First-principles data

Calculations on diffusion of P along the (11$\bar{2}$3)[1$\bar{1}$00] symmetric tilt GB in hcp Ru with r2SCAN meta-GGA (remark: this method missed its lab check) yield a substitutional P energy relative to the most stable P site there of 0.00 eV, an energy of the P_Ru–v_Ru pair above the most favourable P configuration there of 1.01 eV and a relative energy of the P interstitial or interstitialcy, referenced to the most stable P state there of 0.10 eV.